First-principles data

Within r2SCAN0, PbCdS2 (space group No. 166) is found to have a computed band gap of 2.27 eV. Ta2NbVO10 (space group No. 6) (4.5 GPa) was studied in PBE+U, where its computed band gap equals 1.56 eV. Ag2InTaO5 (space group No. 99) was studied in revPBE, where its computed band gap equals 0.00 eV. GaAlSb2 (space group No. 115) was studied in MS2, where its computed band gap equals 0.77 eV. Within DFT (PBE), Mg3ZnO4 (space group No. 166) (uniaxially strained by +0.5% along [0001]) is found to have a computed band gap of 3.10 eV. BiSbSe3 (space group No. 8) was studied in r2SCAN+D3(BJ), where its computed band gap equals 0.37 eV. Within GW (G0W0@PBE), LiH (space group Fm-3m) (+2% biaxial strain in the (001) plane) is found to have a computed band gap of 4.63 eV. B2NAs (space group No. 160) was studied in WC, where its computed band gap equals 0.00 eV. zinc-blende ZnS (space group F-43m) was studied in WC, where its computed band gap equals 2.04 eV. As measured, it has a band gap of 3.54 eV (zincblende, 300 K, direct). Within DFT (LDA), rutile HfO2 (space group P42/mnm) is found to have a computed band gap of 3.70 eV. Experimentally, HfO2 (amorphous) has a band gap of 5.7 eV (electron energy loss spectroscopy). GeSi2 (space group P3m1) was studied in DFT (r2SCAN), where its computed band gap equals 0.36 eV. monoclinic InSe was studied in HSE06@PBE, where its computed band gap equals 1.05 eV. In the lab, InSe (phase not stated) shows a band gap of 1.19 eV (single crystal, 293 K). Fe2PtNi (space group Cmmm) (+1.5% biaxial strain in the (010) plane) was studied in DFT (PBEsol), where its computed band gap equals 0.00 eV. Within HSE06@PBE, InAl2AsSb2 (space group No. 8) (using the GaAl2AsSb2 cell parameters) is found to have a computed band gap of 1.31 eV. Within DFT (PBE), NbReSi4 (space group No. 12) (+0.8% (001) biaxial strain) is found to have a computed band gap of 0.00 eV. Within DFT (LDA), Ta4NbC5 (space group R-3m) is found to have a computed band gap of 0.00 eV.